Computed values

[BSE on r²SCAN] TlCuZrS3 (Cmcm): S K-edge linear dichroism = 0.17 Mb, redshift of the first sulfur K-edge peak from the conduction band onset by the Bethe-Salpeter equation = -0.4 eV
[BSE on r²SCAN] Ga2TeS2 (Cc): S K-edge linear dichroism = 0.26 Mb, redshift of the first sulfur K-edge peak from the conduction band onset by the Bethe-Salpeter equation = 0.1 eV
[BSE on r²SCAN] Ag2HgSnSe2S2 (C2): S K-edge linear dichroism = 0.20 Mb, redshift of the first sulfur K-edge peak from the conduction band onset by the Bethe-Salpeter equation = -1.0 eV
[BSE on r²SCAN] mercury(II) sulfate (Pmn21): S K-edge linear dichroism = 0.62 Mb, redshift of the first sulfur K-edge peak from the conduction band onset by the Bethe-Salpeter equation = -3.0 eV
[BSE on r²SCAN] Tl2SeS (Fmmm): S K-edge linear dichroism = 0.46 Mb, redshift of the first sulfur K-edge peak from the conduction band onset by the Bethe-Salpeter equation = 0.1 eV
[BSE on r²SCAN] dithulium trisulfide (Pnma): S K-edge linear dichroism = 0.04 Mb, redshift of the first sulfur K-edge peak from the conduction band onset by the Bethe-Salpeter equation = -3.5 eV
[BSE on r²SCAN] Cu2AlBS4 (I-4): S K-edge linear dichroism = 0.08 Mb, redshift of the first sulfur K-edge peak from the conduction band onset by the Bethe-Salpeter equation = -0.7 eV
[BSE on r²SCAN] LiAuS (Fddd): S K-edge linear dichroism = 0.12 Mb, redshift of the first sulfur K-edge peak from the conduction band onset by the Bethe-Salpeter equation = -0.3 eV
[BSE on r²SCAN] CuAlSnS4 (Imma): S K-edge linear dichroism = 0.26 Mb, redshift of the first sulfur K-edge peak from the conduction band onset by the Bethe-Salpeter equation = 0.0 eV
[BSE on r²SCAN] CuHg2BS4 (I-42m): S K-edge linear dichroism = 0.11 Mb, redshift of the first sulfur K-edge peak from the conduction band onset by the Bethe-Salpeter equation = -0.8 eV
[BSE on r²SCAN] Zn3BeS4 (I-42m): S K-edge linear dichroism = 0.01 Mb, redshift of the first sulfur K-edge peak from the conduction band onset by the Bethe-Salpeter equation = -0.4 eV
[BSE on r²SCAN] bismuth indium sulfide (BiIn3S4) (Cc): S K-edge linear dichroism = 0.09 Mb, redshift of the first sulfur K-edge peak from the conduction band onset by the Bethe-Salpeter equation = -0.6 eV